First-principles data

compound & symmetry & theory & result \\
\hline
Cu$_{2}$BiLaO$_{2}$S$_{2}$ & No. 99 & DFT (r2SCAN) & most intense Raman peak 61 1/cm; area fraction of the most intense Raman line in per cent 40; scattering efficiency per unit path length and solid angle of the strongest Raman peak 9600 ×10⁻⁹ per cm per sr; total Raman scattering efficiency S 24000 ×10⁻⁹ per cm per sr; average ion-clamped dielectric constant 8.62 \\
La$_{2}$C$_{3}$N$_{6}$ & No. 12 & DFT (r2SCAN) & √⟨u_a²⟩ of N at 298 K 0.120 angstrom; u$_{rms}$(N) along b at 298 K 0.128 angstrom; u$_{rms}$,∥c(N, 298 K) 0.082 angstrom \\